Computed values

With r2SCAN with HSE06 band edges, we obtain for Fe replacing Zn in BaZn(BO3)F [#174] a charge-state transition level (+/0) referenced to the VBM of 3.00 eV and a charge-state transition level (+/0) under the CBM of 2.47 eV.

Calculations on a H interstitial adjacent to a Hf vacancy defect in hafnia (HfO2) [#29] with HSE06 (remark: v_Hf–H_i(-5) may not be converged) yield a charge-state transition level (3−/5−) referenced to the VBM of 5.21 eV and a charge-state transition level (3−/5−) under the CBM of 0.88 eV.

Calculations on interstitial F in ZrO2 [Pca21] with HSE06 (remark: further charges may be stable) yield a charge-state transition level (2+/+) referenced to the VBM of 0.84 eV, a charge-state transition level (2+/+) under the CBM of 4.66 eV, a charge-state transition level (+/−) referenced to the VBM of 1.73 eV and a charge-state transition level (+/−) under the CBM of 3.78 eV.

Calculations on Te vacancy in Sc2TeSe2 [Immm] with r2SCAN+rVV10 with HSE06 band edges (remark: further charges may be stable) yield a charge-state transition level (2+/+) referenced to the VBM of 1.27 eV, a charge-state transition level (2+/+) under the CBM of 0.07 eV, a charge-state transition level (+/0) referenced to the VBM of 1.32 eV and a charge-state transition level (+/0) under the CBM of 0.02 eV.

With r2SCAN with HSE06 band edges, we obtain for La on Sr's site in SrCuScSe3 [P21/m] a charge-state transition level (+/0) referenced to the VBM of 1.27 eV and a charge-state transition level (+/0) under the CBM of 0.03 eV.

With r2SCAN+rVV10 with HSE06 band edges, we obtain for a native Hg interstitial in β-mercuric sulfide (remark: further charges may be stable; From another starting structure this defect rearranged the whole cell, so a lower form exists, its energies are upper limits, and its levels may be wrong) a charge-state transition level (2+/+) referenced to the VBM of 0.38 eV, a charge-state transition level (2+/+) under the CBM of 0.01 eV, a charge-state transition level (+/0) referenced to the VBM of 0.39 eV and a charge-state transition level (+/0) under the CBM of 0.00 eV.

With DD-RSH-CAM, we obtain for Te replacing I in alpha-beryllium iodide a charge-state transition level (+/0) referenced to the VBM of 1.44 eV, a charge-state transition level (+/0) under the CBM of 4.44 eV, a charge-state transition level (0/−) referenced to the VBM of 2.87 eV and a charge-state transition level (0/−) under the CBM of 3.02 eV.

Calculations on Sb vacancy in NbFeSb [F-43m] with r2SCAN with HSE06 band edges yield a charge-state transition level (0/−) referenced to the VBM of 0.71 eV, a charge-state transition level (0/−) under the CBM of 0.56 eV, a charge-state transition level (−/2−) referenced to the VBM of 0.82 eV, a charge-state transition level (−/2−) under the CBM of 0.45 eV, a charge-state transition level (2−/3−) referenced to the VBM of 0.92 eV and a charge-state transition level (2−/3−) under the CBM of 0.34 eV.

Calculations on an O vacancy defect in LaTa3O9 [#62] (Wyckoff 8d, x = 0.03, y = 0.03, z = 0.16) with HSE06 yield a charge-state transition level (2+/0) referenced to the VBM of 3.70 eV and a charge-state transition level (2+/0) under the CBM of 0.59 eV.

With HSE06, we obtain for a Ba vacancy defect in h-BTO (4f (1/3, 2/3, z) with z = 0.1) (remark: The perfect crystal gains by a distortion that a defect or a carrier set off in another calculation, so it is probably unstable at 0 K, and these numbers are for the undistorted form) a charge-state transition level (2+/2−) referenced to the VBM of 1.12 eV and a charge-state transition level (2+/2−) under the CBM of 2.20 eV.

With r2SCAN with HSE06 band edges, we obtain for N on O's site in YScO2(O2) [Cm] (site 2a at 0.78 0 0.66) a charge-state transition level (+/0) referenced to the VBM of 2.03 eV, a charge-state transition level (+/0) under the CBM of 3.42 eV, a charge-state transition level (0/−) referenced to the VBM of 2.49 eV and a charge-state transition level (0/−) under the CBM of 2.96 eV.

With r2SCAN+rVV10 with HSE06 band edges, we obtain for P on S's site in GeS2 [P42/nmc] a charge-state transition level (+/0) referenced to the VBM of 1.06 eV, a charge-state transition level (+/0) under the CBM of 1.20 eV, a charge-state transition level (0/−) referenced to the VBM of 1.65 eV and a charge-state transition level (0/−) under the CBM of 0.62 eV.

With HSE06, we obtain for Cl on O's site in GaAl7O12 [R-3] (site 18f at 0.0 0.16 0.25) (remark: further charges may be stable) a charge-state transition level (+/−) referenced to the VBM of 6.24 eV and a charge-state transition level (+/−) under the CBM of 1.21 eV.

Calculations on Sb replacing Sn in SrSnF6 [#225] with HSE06 yield a charge-state transition level (+/0) referenced to the VBM of 5.61 eV, a charge-state transition level (+/0) under the CBM of 2.48 eV, a charge-state transition level (0/−) referenced to the VBM of 5.91 eV and a charge-state transition level (0/−) under the CBM of 2.19 eV.

Calculations on F replacing O in BaCl2·H2O [#62] with r2SCAN with HSE06 band edges yield a charge-state transition level (+/−) referenced to the VBM of 2.89 eV and a charge-state transition level (+/−) under the CBM of 3.72 eV.

With DD-RSH-CAM, we obtain for Ni replacing Cu in Dy3CuGeSe7 [#173] (remark: 4f levels left out) a charge-state transition level (+/0) referenced to the VBM of 2.01 eV and a charge-state transition level (+/0) under the CBM of 0.27 eV.